Calculated properties

transition-state theory on r2SCAN+rVV10 gives the reaction O-H* + Ru(acac)2(CO)2 → O-Ru(acac)(CO)2* + Hacac (Ru(acac)2(CO)2 = bis(acetylacetonato)dicarbonylruthenium) at a full inhibitor layer of bis(dimethylamino)dimethylsilane (bound by SiMe2(NMe2)2 + H* → SiC4H12N* + C2H7N; 0.7 per nm²) on model SiOCH: methylated a-SiO₂, 2.8 Si-CH₃ nm⁻², 1.4 OH nm⁻² (A = 1.45 nm², P = 10 Pa) (remark: not checked against measurements; one patch of a glass that a learned potential made; the slab may have a lower form; with estimated vibrations) a Arrhenius activation energy of desorption of the gaseous product (250 °C) of 1.14 eV, a log10 of the prefactor of desorption of the gaseous product in s⁻¹ (250 °C) of 18.8 and a log10 of the rate constant of desorption of the gaseous product in s⁻¹ (250 °C) of 7.9.